When OH⁻-induced Ge–O bond breaking in the oxidized-SiGe model compound Ge(OH)₂F-OSiH₃ in water (3 additional explicit H₂O, etchant at 1 mol L⁻¹, associative reaction path) is calculated with LC-ωPBE-D3(BJ)/SMD//B3LYP-D4 (remark: this method missed its lab check), the G_rel of the 1st intermediate (adduct, T = 25 °C, referenced to separated reactants) is 2.0 kJ mol⁻¹, the Gibbs free energy of the second transition state (H transfer) relative to the separated reactants at 25 °C is 11.1 kJ mol⁻¹, the ΔG of the second intermediate vs. separated reactants (adduct, 25 °C) is 8.6 kJ mol⁻¹, the G_rel of the 3rd intermediate (adduct, T = 25 °C, zero at isolated reactants) is -55.4 kJ mol⁻¹ and the Gibbs free energy change at 25 °C on going from the separated reactants to transition state 4 (breaking of the Ge-O bond) is -5.6 kJ mol⁻¹.